Task: estimate the HSE06 (partly with r2SCAN force constants) + T-matrix and Boltzmann transport result for interstitial F in 4H-SiC (P63mc) (4H polytype, charge +1, no free-carrier scattering, 1e20 defects/cm³, 300 K, relaxation-time approximation) (remark: the same calculation in r2SCAN missed its lab check on dopants that give free carriers; the defect's scattering is probably a little low; rough, as an atom is too loosely held to be harmonic).
Answer: upper cutoff frequency for 50% of the cumulative phonon thermal conductivity 3.8 THz and phonon mean free path Λ corresponding to a normalized cumulative thermal conductivity of 50% 1000 nm

Q: What does TASK on r2SCAN geometries give for the F-43m InP host with arsenic incorporated at 3.12% of the phosphorus lattice positions (6.1×10²⁰ cm⁻³) (periodic array of neutral dopants, at the undoped r2SCAN+rVV10 lattice, no spin-orbit coupling) (remark: not checked against measurements)?
A: The energy shift of the top of the valence band on doping, with the cores of the host atoms lined up is 0.017 eV, the remaining spectral weight at the top of the valence band is 100 %, the arsenic character of the valence band edge is 3.1 %, the dopant-induced CB edge shift (host-core reference) is -0.003 eV, the CBM spectral weight is 100 % and the atom-projected weight of As at the conduction band edge E_C is 1.4 %.

Q: What does r2SCAN+rVV10 give for I on Sb's site in zinc-blende InSb (F-43m)?
A: The Bader charge of the I atom in charge state +2 is -0.50 e.

Task: estimate the LDA + Kubo-Greenwood on PBEsol geometries result for amorphous Ti72Al18N10 (a-Ti72Al18N10) (melt-quenched, atoms at rest) (remark: the same calculation in r2SCAN missed its lab check on glasses; one sample is partly crystalline; a learned potential made the glass).
Answer: residual resistivity 179 μΩ-cm

Task: estimate the HSE06 ΔSCF on r2SCAN geometries result for a nearest-neighbor Li_Ga–N_O pair in β-Ga2O3 (C2/m) (charge +3, on the O site with 3 Ga at 1.84 to 1.94 Å and the Ga site with 4 O at 1.84 to 1.87 Å, atom: Li with 4 O at 1.73 to 1.96 Å, 2 Ga at 2.35 to 2.57 Å and 1 N at 2.36 Å, part of the defect) (remark: such values missed their lab check, which had only other elements).
Answer: Li 1s binding energy minus that of lithium substituting for gallium in charge state -2 2.50 eV

Q: What does a mean-field microkinetic model on optB88-vdW//rev-vdW-DF2 (worse than guessing on published processes) give for thermal ALD of MoSi2 on Si-terminated hexagonal MoSi2(10-11) from MoH2Cp2, then SiCl4, then H2 (doses: 10 Pa for 2 s then 100 Pa for 10 s then 100 Pa for 10 s, with 5 s purges) (remark: this model missed its lab check; growth from the precursor alone may be false; the model has no sink for the precursor's carbon, so any that stays limits growth; self-limited growth, off the film's composition, with solid C favoured)?
A: The net growth per cycle (GPC) of Mo at 400 °C is 1.4 atoms/nm² and the net growth per cycle (GPC) of Si at 400 °C is 0.35 atoms/nm².

Task: estimate the transition-state theory on rev-vdW-DF2//r2SCAN+rVV10 result for the etch step CF4(g) → CF3 (on 1 Mg and 1 O) + F (on 1 Mg), with the surface's Mg-O parted (CF4 breaking its C-F bond) on clean MgO(100) (1.41 nm² cell) (remark: not checked against measurements; a lower path may exist).
Answer: log10 of the elementary-step rate per free surface site in s⁻¹ from the gas at p = 1 Torr and T = 25 °C -31.1, log10 of the elementary-step rate per free surface site in s⁻¹ from the gas at p = 1 Torr and T = 250 °C -17.0, log10 of the elementary-step rate per free surface site in s⁻¹ from the gas at p = 1 Torr and T = 600 °C -9.3, log base 10 of the per-second reaction rate constant of the adsorbed species at 25 °C -22.8 and log base 10 of the per-second reaction rate constant of the adsorbed species at 250 °C -8.0

Task: estimate the HSE06-D3(BJ)//r2SCAN+rVV10 result for the etch step *ZrF2 + *O + HF(g) + HF(g) → *ZrF2-F + *O-H + HF(g) (HF splitting its H-F bond over ZrF2 and O, with a second HF as the proton's relay) on fluorinated monoclinic ZrO2(001), with 7.5 bridging F per nm² (1.07 nm² cell) (remark: not checked against measurements).
Answer: combined adsorption energy E_ads of both molecules in the pre-reaction complex (negative if favourable) -1.39 eV, overall reaction energy (isolated reactants to isolated products) -1.41 eV, energy of the adsorbed products relative to the separated reactants -1.99 eV and E_des of the gaseous product 0.57 eV